DFT results

* NaCN4H3O (Pmma), sheet, 1-layer: HSE06+D3 electron band mass 1.10 mₑ